Computed values

DFT (PBE) run on Ca4SbAsSe (space group P3m1) (remark: doubtful: it includes the strain energy of another functional's geometry) finished: enthalpy of formation = -1.2 eV per atom
MACE-MPA-0+D3(BJ) (machine-learned potential) run on (10-10) SnSiC2 surface (space group P63mc), 8.7 Å slab finished: E_surf = 1.4 J/m²